Computed values

According to DFT-HSE06, Y6Cd2AlIn3 (I4mm) has a formation energy of -0.5 eV/atom. According to PET-OMAD-S+D3(BJ) (machine-learned potential), AlInV2O8 (C2/m) has a bulk modulus of 94 GPa. According to DFT-r2SCAN, TaW4N5 (Amm2) has a formation energy of -0.4 eV/atom. According to vdW-DF-cx, Zr₃InB₄ (Pmmm) (remark: doubtful: it includes the strain energy of another functional's geometry) has a formation energy of -0.8 eV/atom. At the WC level, CaLaIr₂ (Fm3̄m) shows a density of states within about 0.2 eV of the Fermi level of 0.544 states/eV per atom and a mean Fermi velocity of 6.308 10⁵ m/s. According to PBEsol+DMFT, MgRuO₄ (Pnc2) (+0.8% biaxial strain in the (001) plane) has a calculated band gap of 0.0 eV. According to DFT-PBEsol, ordered Mg₀.₅Zn₀.₅S (P3m1) (at 4 GPa) has a volume of 20 Å³/atom. According to HISS, YTeF (Cmcm) has a transverse speed of sound in a polycrystal of 2.158 km/s and an elastic Debye temperature of 245.6 K. At the DFT-r2SCAN level, ZnHgS2 (P3m1) shows a formation energy of -0.6 eV/atom. At the PET-OMat-S (machine-learned potential) level, Y₂Pt₃AuAl₂ (P3m1) shows a shear modulus (Hill average) of 46.67 GPa, a Young's modulus (Hill average) of 123.9 GPa, an elastic constant C11 of 190.9 GPa, an elastic constant C12 of 111.1 GPa, an elastic constant C13 of 75.62 GPa and an elastic constant C33 of 177.0 GPa. At the DFT-HSE06 level, CoCu₂Al (Pmmm) shows a density of states within about 0.2 eV of the Fermi level of 0.265 states/eV per atom and a mean Fermi velocity of 5.529 10⁵ m/s. When SiC (F-43m) is measured, the longitudinal speed of sound is 11.2 km/s (cubic) and the Debye temperature is 1200 K (3C, 300 K). When SiC (P63mc) is measured, the transverse speed of sound is 7.62 km/s (ceramic, pressureless sintered Regular Hexoloy, residual porosity, density 3.152 g/cm3, ultrasonic). According to DFT-PBEsol, 3C-silicon carbide (F4̄3m) has a longitudinal speed of sound in a polycrystal of 12.10 km/s, a transverse speed of sound in a polycrystal of 7.629 km/s and an elastic Debye temperature of 1147 K.